crystal & system & functional & remark & thermodynamic charge-state transition energy (+4/+3) measured from the valence band top of amorphous In$_{2}$O$_{3}$ [eV] \\
\hline
near-interface Sn_In plus H in an a-HfO$_{2}$/a-In$_{2}$O$_{3}$ stack & z = 3.0 Å into amorphous In$_{2}$O$_{3}$, with z = 0 at interface 1 & HSE06 hybrid DFT & one site in one model; one charge is only metastable; the glass itself may hold the carrier; includes a wider rearrangement of the stack; this method missed its lab check & 2.07 \\